According to DFT-r2SCAN, Ge2Sn3C3 [Pm, no. 6] has a unit cell dimension a of 5.329 Å, a lattice parameter b of 3.671 Å, a unit-cell parameter c of 7.317 Å, a calculated density of 6.234 g/cm³, an average distance from each atom to its closest neighbor of 1.972 Å and a cell angle beta (conventional cell) of 90.38 degrees.
At the DFT-r2SCAN level, Ta3NbRu4 [I4/mmm, no. 139] (-0.8% uniaxial strain along [110]) shows a unit cell dimension a of 4.296 Å, a unit-cell parameter c of 13.70 Å, a calculated density of 13.66 g/cm³, an average distance from each atom to its closest neighbor of 2.711 Å, a shortest Ta–neighbor distance in the first coordination shell of 2.674 Å and a longest Ta–neighbour distance in the first coordination sphere of 3.421 Å.